Simulation summary

When ZnCN2(110) covered by CaZn2As2(10-11) is calculated with r²SCAN+rVV10, the W_sep is 0.560 J/m², the minimum distance across the interface d_min is 2.10 Å and the interfacial dipole is -0.438 eV.
We ran r²SCAN+rVV10 with HSE06 band edges on Pmn21 Cu2MgSiSe4(010) on Fm-3m PbSe(111) and found that its valence band lineup (Cu2MgSiSe4 measured from PbSe) is -1.39 eV and its conduction band lineup (Cu2MgSiSe4 measured from PbSe) is 0.419 eV.
When Cu(110) covered by B13C2(01-12), fit 4 is calculated with r²SCAN+rVV10, the W_sep is 3.26 J/m², the minimum distance across the interface d_min is 1.95 Å and the work function difference (B13C2 minus Cu) is 0.871 eV.
We ran r²SCAN+rVV10 on cubic GaN(110) covered by CaZrO3(100) and found that its W_sep is 1.75 J/m², its minimum distance across the interface d_min is 1.92 Å and its interfacial dipole is -1.11 eV.